formula, system, functional, remark, result
"In-Ga-Zn oxide (amorphous, 1:3:6 metal atomic ratio)", "Zn atom (bonded to 4 O; 3.09 Å from the defect) at an O vacancy (charge +2; the missing O was bonded to 2 Ga and 1 Zn; nearest metals Ga at 2.0 Å, Zn at 2.5 Å, Zn at 3.1 Å, Ga at 3.2 Å and Zn at 3.4 Å)", r2SCAN meta-GGA, such values missed their lab check; a learned potential made the glass; includes a lasting rearrangement of the glass, ⁶⁷Zn quadrupole coupling constant (C_Q) -15.4 MHz; asymmetry parameter of the nuclear quadrupole interaction 0.41
amorphous gallium zinc oxide with an atomic Ga:Zn ratio of 1:1, "Zn atom (bonded to 4 O at 1.88 to 2.07 Å), no defects, quench #7", HSE06 on r²SCAN geometries, "such values missed their lab check; a learned potential made the glass; the sign means little, as η is near 1", ⁶⁷Zn quadrupole coupling constant (C_Q) 28.1 MHz